Calculated properties

Crystal  Symmetry  System  Functional  Remark  Result
decomposition of adsorbed CH2C to adsorbed CH2 and adsorbed atomic carbon on the Mo(111) surface  -  -  rev-vdW-DF2  not checked against measurements  reaction energy (each species adsorbed separately) 0.28 eV
diamond cubic Si  -  diffusion of interstitial tantalum, path: the lowest for long-range travel, charge 0  DFT (r2SCAN)  a change of spin could lower the barrier; this method missed its lab check  lowest principal value of the saddle's elastic dipole less the ground state's orientation average (positive if it expands the crystal) 4.3 eV; middle principal value of the saddle's elastic dipole less the ground state's orientation average (positive if it expands the crystal) 7.2 eV; highest principal value of the saddle's elastic dipole less the ground state's orientation average (positive if it expands the crystal) 14.1 eV
Pd2Mo3N  P4_132, no. 213  r2SCAN structure  r2SCAN + SOC  -  product ρλ of resistivity and mean free path (constant mean free path) 54.0 ×10⁻¹⁶ Ω m²
InP (F-43m) with C on 3.7% of the P sites (7.3×10²⁰ cm⁻³)  -  periodic array of neutral dopants, at the undoped r2SCAN+rVV10 lattice, no spin-orbit coupling  LAK on r2SCAN geometries  the same calculation in HSE06 missed its lab check  computed change in the band gap (undoped host with as many holes in jellium) 0.011 eV; rise of the absorption edge (undoped host with as many holes in jellium) 0.358 eV; optical effective mass (undoped host with as many holes in jellium) 0.558 m_e; unscreened plasma energy (undoped host with as many holes in jellium) 1.34 eV
gaseous WCl2(NH2)⁺  -  triplet, cation of: amidodichlorotungsten  ωB97X-D3(BJ)  a ground state's spin is unsure  zero-point energy 0.764 eV; lowest harmonic wavenumber 57 cm-1; highest harmonic wavenumber 3565 cm-1
non-crystalline In–Ga–Zn oxide with [In]:[Ga]:[Zn] = 3:1:2  -  Zn atom (bonded to 4 O; 3.97 Å from the defect) at interstitial H (charge -1; as a hydroxyl; nearest metals Zn at 2.2 Å, In at 2.5 Å, In at 2.7 Å, Ga at 3.3 Å and Ga at 3.3 Å)  LAK on r2SCAN geometries  such values missed their lab check; a learned potential made the glass; the structure isn't a minimum in HSE06; it may ionize in a larger cell; metals trap two of the electrons, and in HSE06 such forms are almost never as stable as charge +1; includes a lasting rearrangement of the glass  quadrupole coupling C_Q of ⁶⁷Zn 23.4 MHz
Rh(111) (clean surface)  -  O atom (bonded to H and C, and to Rh of the surface) of intact adsorbed MeOH, coverage 1.01 per nm²  r2SCAN on r2SCAN+rVV10 geometries  -  Bader charge of O (ground state) -1.16 e; Bader charge of O (with the core hole, counting its charge) -1.07 e; adsorbate's gain of Bader electrons with the core hole (which overstates the charge transfer) 0.44
12.5 cat.% Y + 6.25 cat.% Ge co-doped tetragonal Hf0.5Zr0.5O2 (P42/nmc) with compensating O vacancies on 3.12% of O sites  -  stress-free, one quasi-random Hf13Zr13Y4Ge2O62 cell  r2SCAN+rVV10  -  volume per cation site 33.49 Å³
TiSi2  Fddd, no. 70  isolated [100] wire in vacuum, 0.75 nm in diameter,, with a the shortest axis and c the longest, 15 atoms per repeat, as Ti5Si10  PBEsol on rescaled r2SCAN geometries  not checked against measurements; partly reconstructed from the ideal cut  excess energy over the bulk crystal (0 K) 0.935 eV/atom; excess energy per nominal surface area (0 K) 2.02 J/m²
a-SiO2 slab with 4.1 surface OH per nm²  -  reaction O-H* + HfCp(NMe2)3 → O-Hf(C5H5)(NMe2)2* + HNMe2 (HfCp(NMe2)3 = (cyclopentadienyl)tris(dimethylamido)hafnium) at a full inhibitor layer of methanesulfonic acid (bound by MeSO3H + OH* → CH3SO3* + H2O; 3.4 per nm²), 1.45 nm² cell  ωB97M-V//r2SCAN+rVV10  not checked against measurements; from a constrained structure, not a true saddle; one patch of a glass that a learned potential made; the slab has a lower form  transition-state energy (relative to the separated reactants) 0.98 eV; activation barrier (from the adsorbed state) 1.83 eV; shift of the transition-state energy by the inhibitor (inhibited less uninhibited surface, each at its best site) 2.69 eV
C  Fd-3m, no. 227  C PKA, bonded to 4 C, 184-atom cell at 0 K, kicked along [-1 -0.32 -0.49], 54° from pointing at a bonded neighbour, on a line that passes 0.4 Å from the C atom 2.9 Å ahead, one trajectory after a recoil of 42.8 eV  r2SCAN molecular dynamics  -  kinetic energy of the struck atom (at 24.88 fs) 1.72 eV; kinetic energy of the struck atom (at 36.68 fs) 1.43 eV; kinetic energy of the struck atom (at 53.62 fs) 0.18 eV; kinetic energy of the struck atom (at 81.84 fs) 0.14 eV; kinetic energy of the struck atom (at 120.42 fs) 0.12 eV
Ga5Rh3  P-1, no. 2  r2SCAN structure, axes a < b < c  r2SCAN + Boltzmann transport with a constant mean free path  this method missed its lab check; a component's sign depends on the scattering that is assumed; the bands' parts of the mean Hall coefficient nearly cancel, so unequal scattering could change even its sign  ordinary weak-field Hall coefficient at 295 K (negative if electron-like) (averaged over directions) 0.174 ×10⁻¹⁰ m³/C
gas-phase dissociative ionization e⁻ + SiMe2(CF3) → SiMe(CF3)⁺ + CH3 + 2 e⁻  -  -  CCSD(T)//ωB97X-D3(BJ)  not checked against measurements  thermochemical threshold energy at 0 K 11.67 eV
bare Cu(111)  -  reaction Ru(tmm)(CO)3 → Ru(tmm)(CO)2* + CO* (Ru(tmm)(CO)3 = tricarbonyl(trimethylenemethane)ruthenium) at a full inhibitor layer of pyridine (bound by pyridine → C5H4N* + ½ H2; 4.7 per nm²), 1.48 nm² cell, gas at 10 Pa  transition-state theory on r2SCAN+rVV10  not checked against measurements; a higher saddle may lie on the way; a surface atom is drawn up, over an unknown barrier; an unconfirmed saddle; the product can fall back, so it assumes a further step that takes 1 s; with estimated vibrations  log10 of the net rate per site in s⁻¹, ignoring competing reactions (150 °C) -34.4; log10 of the net rate per site in s⁻¹, ignoring competing reactions (250 °C) -30.3; log10 of the net rate per site in s⁻¹, ignoring competing reactions (350 °C) -27.6
CO2 adsorbed on Si-terminated t-WSi2(112)  -  -  RPBE//rev-vdW-DF2  the same calculation in rev-vdW-DF2 missed its lab check  adsorption energy (negative if bound) -0.25 eV; formation energy (against H2O(g), CH4(g) and H2(g)) 1.77 eV
polar orthorhombic (Pca21) HfO2 with Zr on 75% of the cation sites, with the dopants filling adjacent cation planes in turn, normal to the polar phase's c axis  -  stress-free, Zr24Hf8O64 cell, uniform polarization reversal through the tetragonal structure  r2SCAN+rVV10  -  volume per cation site (at the transition state) 33.75 Å³; computed band gap (at the transition state) 4.75 eV
gas-phase dissociative ionization e⁻ + ZnEtF → ZnF⁺ + C2H5 + 2 e⁻  -  -  PBE0-D3(BJ)//ωB97X-D3(BJ)  not checked against measurements  thermochemical threshold energy at 0 K 12.38 eV
trigonal Te  -  substitutional bromine dopant  DD-RSH-CAM  this method missed its lab check  highest stable charge 1 e
the gas-phase reaction Te(SiMe3)2 + HF → Te(SiMe3)F + SiHMe3  -  -  CCSD(T)//PBE0-D3(BJ)  not checked against measurements  reaction enthalpy at 298 K 134.9 kJ/mol
hydroxylated β-Ga2O3(010) (initially 5.8 terminal and 5.8 bridging OH/nm²) with 11.6 OH/nm² replaced by Br  -  1.37 nm² cell  r2SCAN+rVV10  a rebuilt layer, which a real surface needn't reach; from a provisional projection  mean Br-Ga ICOHP (added Br bonded to 1 Ga) -6.56 eV; mean Br-Ga bond order ICOBI (added Br bonded to 1 Ga) 0.96
wurtzite Al0.75Sc0.25N doped with Si (6.25% of cation sites), charge-compensated by cation vacancies (2.08% of cation sites)  -  (0001) film at +3% biaxial strain, one quasi-random Al32Sc12Si3N48 cell, single domain  DFT-LDA  the same calculation in r2SCAN+rVV10 missed its lab check; functionals disagree widely  piezoelectric constant d33,f of a clamped film (along its normal) 33.88 pm/V
ZrN  Fm-3m, no. 225  aluminum substituting for nitrogen, rich limits set by the pure elements or spontaneous vacancies, ignoring other compounds  PBEsol on r2SCAN geometries  not checked against measurements  solution energy (Zr-rich, Al from bulk Al) 4.77 eV; solution energy (N-rich, Al from bulk Al) 7.74 eV
Ti-doped t-ZrO2 (P42/nmc, 6.25% Ti on cation sites)  -  clamped to the polar phase's (111) plane at +2% biaxial strain, in its own lowest orientation, one quasi-random Zr30Ti2O64 cell  DFT (r2SCAN)  the same calculation in r2SCAN+rVV10 missed its lab check; the tetragonal cell is distorted, and is tetragonal only on average  mean static permittivity (at fixed strain) 54.9; static permittivity normal to the film (at fixed strain, with its fourfold axis at about 55° to the film's normal) 34.7; lowest principal static permittivity (at fixed strain) 18.5; middle principal static permittivity (at fixed strain) 43.7; highest principal static permittivity (at fixed strain) 102.4
a-Ta2O5 slab with 4.7 surface OH per nm²  -  reaction Hf(NMe2)4 → Hf(NMe2)3* + NMe2* (Hf(NMe2)4 = tetrakis(dimethylamido)hafnium), 1.27 nm² cell  ωB97M-V//r2SCAN+rVV10  not checked against measurements; one patch of a glass that a learned potential made; the slab has a lower form  reaction energy (from the separated reactants to the adsorbed products) -2.08 eV
H-capped germanium (100)-(2×1) surface, one H on each atom of the dimers  -  SiH4 adsorbed, 1.28 nm² cell  HSE06-D3(BJ)//r2SCAN+rVV10  not checked against measurements  molecular adsorption energy (negative if bound) -0.32 eV
[VO2(C3H2O4)(H2O)]⁻ in aqueous solution  -  distorted trigonal bipyramidal, singlet, ligand bound by 2 carboxyl O; ligand, in any protonation state: malonate  ωB97M-V/SMD//B3LYP-D4 with no outer waters  -  lowest Wiberg bond order from V to the ligand's carboxyl O 0.43; highest Wiberg bond order from V to the ligand's carboxyl O 0.50; lowest Wiberg bond order from V to oxo 1.82; highest Wiberg bond order from V to oxo 1.83; Wiberg bond order from V to water 0.27
gas-phase dissociation RuCp(SiH3)(CO)2 → RuCp(SiH3)(CO) + CO  -  -  B2GP-PLYP-D3(BJ)//ωB97X-D3(BJ)  not checked against measurements  bond dissociation energy at 0 K 2.03 eV
dissociative attachment process e + InCl2(NC4H8) → Cl⁻ + InCl(NC4H8) in the gas phase  -  ligand: pyrrolidino  ωB97M-V//ωB97X-D3(BJ)  not checked against measurements  thermochemical threshold energy at 0 K 0.06 eV
non-crystalline In–Ga–Zn oxide with [In]:[Ga]:[Zn] = 3:1:1  -  O atom (bonded to 3 In and 1 Zn; 3.62 Å from the defect) at an O vacancy holding two H (charge +2; as one H on metal and a hydroxyl; the missing O was bonded to 2 In and 2 Zn; nearest metals In at 2.0 Å, Zn at 2.2 Å, In at 2.4 Å, Zn at 2.7 Å and Zn at 3.1 Å)  DFT (r2SCAN)  such values missed their lab check; a learned potential made the glass  quadrupole coupling C_Q of ¹⁷O -2.01 MHz; field-gradient asymmetry η 0.54
monoclinic HfO2  -  complex formed by tin substituting for hafnium and an oxygen vacancy, charge -1, spin 1/2, on the O site with 3 Hf at a mean 2.08 Å, about C1 symmetry, nucleus: O with 3 Hf at 2.09 to 2.14 Å and 1 Sn at 2.44 Å, 2.44 Å from the atom with the most spin  hybrid DFT (HSE06)  -  net p spin on the atom (in its PAW sphere) 0.032 electrons
a single Rh adatom on Ru(10-10)  -  -  r2SCAN+rVV10  this method missed its lab check on barriers; the slab's magnetism may be an artefact  hopping diffusion barrier in the easiest direction 0.513 eV; hopping diffusion barrier in the second easiest direction 1.374 eV
reaction Nb(CH3)3Cl2(g) + 19/2 SiHCl3(g) → NbSi2(s) + 3 SiCl3CH3(g) + 9/2 SiCl4(g) + 3 H2(g) + 7/2 HCl(g)  -  -  optB88-vdW//rev-vdW-DF2  this method missed its lab check, putting depositions too far uphill  electronic reaction energy -0.94 eV; reaction free energy with each gas at 1 bar (200 °C) -2.29 eV; reaction free energy with each gas at 1 bar (300 °C) -2.55 eV; reaction free energy with each gas at 1 bar (400 °C) -2.81 eV